We ran r2SCAN+rVV10 with HSE06 band edges on P63mc GaN(0001)A on P-3m1 CaMg2N2(0001), fit 2 and found that its valence band offset (GaN relative to CaMg₂N₂) is 0.337 eV and its conduction band offset (GaN relative to CaMg₂N₂) is 0.230 eV.

We ran r2SCAN+rVV10 with HSE06 band edges on a film of B1 KI (100) on hexagonal CdS (112̄0) and found that its valence band offset (KI relative to CdS) is -0.947 eV and its conduction band offset (KI relative to CdS) is 1.57 eV.

When a film of cubic SrTe (100) on cubic RbBr (100) is calculated with r2SCAN+rVV10 with HSE06 band edges, the valence band offset (SrTe relative to RbBr) is 3.06 eV and the conduction band offset (SrTe relative to RbBr) is -0.107 eV.

We ran r2SCAN+rVV10 with HSE06 band edges on a film of cubic HfO₂ (110) on cubic ZrO₂ (110), fit 2 and found that its valence band offset (HfO₂ relative to ZrO₂) is 0.0988 eV and its conduction band offset (HfO₂ relative to ZrO₂) is 0.536 eV.